La2RhSn4 (space group Amm2), (010) surface, 9.2 Å film; DFT-PBEsol; surface energy σ: 1.09 J/m^2